DFT results

Crystal  Space group  Case  Theory  Remark  net spin magnetization integrated over the cell [Bohr magnetons]  Maximum atom-resolved spin moment [Bohr magnetons]
ZnSnO3 (zinc metastannate)  No. 155  neutral V_Sn, 40-atom supercell  DFT-LDA  -  0.000  0.000
F3H3Sc2  No. 155  S_F, 1 of 12 replaced  DFT (PBE)  -  1  0.213
Cl2CsK  No. 11  neutral V_Cl (7-fold site), 32-atom supercell  PBE+D3(BJ)  doubtful: the moment doesn't fit the electron count, so bands are partly filled on this k-mesh  0.868  0.502
AlInGa2P3As  Pm  neutral As vacancy, 32-atom cell  DFT (PBE)  doubtful  0.225  0.022
CrBr3  R-3  neutral Br interstitial, 32-atom cell  r²SCAN+rVV10  -  23  3.046
cubic STO  No. 221  neutral V_Sr, 35-atom supercell  vdW-DF-cx  doubtful: the moment doesn't fit the electron count, so bands are partly filled on this k-mesh  1.786  0.108
Be2Se2Te3Zn3  No. 8  neutral V_Be (next to 1 Se and 3 Te), 30-atom supercell  WC  -  0.000  0.000
In3Ga3As5Sb  P3m1  neutral Ga vacancy (site 2 of 3), 36-atom cell  r2SCAN meta-GGA  doubtful: the moment doesn't fit the electron count, so bands are partly filled on this k-mesh  0.771  0.049